Simulation summary

We ran ωB97M-V//ωB97X-D3(BJ) on the gas-phase dissociation TiCl2(OMe)2⁻ → TiCl2(OMe) + OCH3⁻ (remark: not checked against measurements) and found that its 0 K dissociation energy is 4.15 eV.
When a Zn atom (neighbours O at 1.90, 1.93 and 1.93 Å; H at 1.71 Å; nearest metal In at 2.95 Å; 1.71 Å from the defect) at an O vacancy holding one H (charge -1; as H on metal; the missing O was bonded to 2 In and 2 Zn; nearest metals Zn at 1.9 Å, In at 2.1 Å, In at 2.1 Å, Zn at 2.5 Å and In at 3.2 Å) in In-Ga-Zn oxide (amorphous, 5:1:6 metal atomic ratio) is calculated with HSE06 on r²SCAN geometries (remark: such values missed their lab check; a learned potential made the glass; it may ionize in a larger cell; metals trap two of the electrons, and in HSE06 such forms are almost never as stable as charge +1), the C_Q (e²qQ/h) of ⁶⁷Zn is 20.0 MHz and the quadrupolar asymmetry is 0.75.
When Pt_i in quartz (silica) (space group P3_221) is calculated with DD-RSH-CAM (remark: a lower state may be missing; spin-orbit coupling matters here, and is left out; less sure for a partly filled d or f shell; the carriers may be the host's own; a charge may not be stable; the host's gap may be too wide; this method missed its lab check), the trap level Et − Ev (+3/+2) is 1.34 eV and the trap depth Ec − Et (+3/+2) is 9.59 eV.
When the reaction Ru(tmm)(CO)3* → Ru(CH2C(CH)CH2)(CO)3* + H* on Ru(0001) precovered with 7.5 H per nm² (1.59 nm² cell, tmm: trimethylenemethane) is calculated with harmonic transition-state theory on RPBE//rev-vdW-DF2 (remark: an adsorbed state may be short-lived; may be too fast, as any rise to the separated fragments isn't counted), the log10 of the rate constant of the forward reaction in s⁻¹ at 200 °C is 11.0, the log10 of the rate constant of the forward reaction in s⁻¹ at 300 °C is 11.4 and the log10 of the rate constant of the forward reaction in s⁻¹ at 400 °C is 11.7.
We ran DFT (r2SCAN) on Hf0.5Zr0.5O2:Al (Pca2₁, 6.25% cation-site substitution, 1.56% of O sites vacant for charge balance) (zero stress, single Hf15Zr15Al2O63 SQS, single domain, axis 1 ∥ long axis, axis 3 ∥ P (fluorite reference)) (remark: not checked against measurements) and found that its piezoelectric stress constant e33 is -1.15 C/m², its piezoelectric stress constant e31 is -1.82 C/m², its piezoelectric stress constant e32 is -1.57 C/m², its piezoelectric stress constant e15 is -0.29 C/m² and its piezoelectric stress constant e24 is 0.96 C/m².
We ran r²SCAN+rVV10 on the reaction Si-CH3 + CH3OH → Si-OCH3 + CH4 of one molecule with one Si-CH3 bond in low-k organosilicate glass (SiCOH) with a 2:3 CH3:Si ratio (Si27C18O45H54 supercell) (one representative 1.85 Å Si–C bond, first shell of attacked Si: 3 O + 1 C, of leaving C: 3 H + 1 Si at 111°, 111° and 111° from the bond, values for the reacted structure) (remark: the glass is a bond-switching model) and found that its distance between the attacked Si and the O of the molecule is 1.62 Å.
We ran rev-vdW-DF2 on the reaction cyclo[CH2CH2CH2CH2CH2CH]* → cyclo[CH2CH2CH2CH2CHCH]* + H* on N/Ti-terminated TiN(100) (remark: not checked against measurements) and found that its ΔEr (each adsorbed species calculated separately) is 0.63 eV.
When gaseous Mo(CO)(NO) (name: carbonyl(nitrosyl)molybdenum) is calculated with PBE0-D3(BJ)//ωB97X-D3(BJ) (remark: the quartet is spin-contaminated, so the true gap may differ much; a ground state's spin is unsure), the electronic spin-state splitting E_quartet − E_doublet is 0.10 eV.
When methoxo(methyl)bis(methylcyclopentadienyl)hafnium adsorbed on a full inhibitor layer of 3-hexyne (bound by hexyne → C6H9* + ½ H2; 2.7 per nm²), less one molecule per cell, on bare Cu(111) slab (1.48 nm² supercell, gas pressure 10 Pa) is calculated with transition-state theory on r²SCAN+rVV10 (remark: not checked against measurements; with estimated vibrations), the log10 of the equilibrium fractional coverage by the intact molecule at 250 °C, ignoring reactions is -5.9.
We ran ωB97M-V//ωB97X-D3(BJ) on the reaction HfH2Cl2⁺(g, rearranged) → HfHCl2(g) + H⁺(g) (remark: not checked against measurements) and found that its 0 K dissociation energy is 7.57 eV.
We ran rev-vdW-DF2 on r²SCAN+rVV10 geometries on Co adatom on a free-standing GaSe monolayer containing a single top-layer Se vacancy (remark: not checked against measurements; a trap on the path costs more to leave; from below, a trap on the path costs more to leave; leaving the opening costs more) and found that its penetration barrier from above, relative to the landing site is 0.98 eV and its crossing barrier from the lower face to the upper face, with the landed adatom as initial state is 0.13 eV.
We ran HSE06 ΔSCF on r²SCAN+rVV10 geometries on a Cl atom (bonded to 2 Hf of the surface) of reacted SiMe3Cl (split into C3H9Si (on O) and Cl (on Hf)) on pristine monoclinic HfO2(001) (surface coverage 0.95 nm⁻²) (remark: not checked against measurements; the surface is metastable, as it has a lower form; other products may be lower) and found that its core-level shift (CLS) of Cl 2p3/2 with respect to Cl bound to Si in the free chlorotrimethylsilane molecule is -0.94 eV.
When CO2 precursor or reactant on a fluorinated α-Al2O3(0001) surface with 15.3 bridging fluorine atoms per nm² (molecular adsorbate, areal density 0.73 nm⁻²) is calculated with r²SCAN+rVV10, the adsorbate charge state from Bader charge analysis (net charge, electron gain negative) is 0.00 e and the change in vacuum level on adsorption is -0.01 eV.
When HfO2:Gd (Pca2₁, 6.25% cation-site substitution, 1.56% of O sites vacant for charge balance) ((001) film, +1% biaxial strain, one Hf30Gd2O63 SQS) is calculated with r²SCAN+rVV10, the ⟨Z*⟩ of Gd is 4.01 e, the ⟨Z*⟩ of Hf is 5.17 e and the ⟨Z*⟩ of O is -2.59 e.
We ran r²SCAN + T-matrix on Cu_i in zinc-blende GeSi (ordered approximant, net defect charge +1 e) (remark: not checked against measurements; the real, disordered material conducts heat much less well; rough, as an atom is too loosely held to be harmonic) and found that its ν_res for phonon scattering is 1.7 THz.
When O vacancy in the vicinity of the a-InGaZnO4/a-Al2O3 interface (z = 2.4 Å into a-InGaZnO4 (z = 0 at interface 1), bonding neighbors: 2 Ga, 1 Zn) is calculated with hybrid DFT (HSE06) (remark: one site in one model; a nearby site is lower; a lower state of another sort isn't counted; not converged with the cell's size; a lower structure may be missing; this method missed its lab check), the effective electron correlation energy, U_eff, of the defect in charge state +1 is -0.61 eV.